First-principles data

ordered WTaGe1.5Si2.5 (Pm); LDA; DOS within ~0.4 eV of E_F: 0.254 states/eV per atom
ordered In0.5Al0.5Sb (P-4m2); PET-MAD-S 1.6 (machine-learned potential) (remark: without LO-TO splitting); highest phonon wavenumber at q = 0 (without LO–TO splitting): 308 cm^-1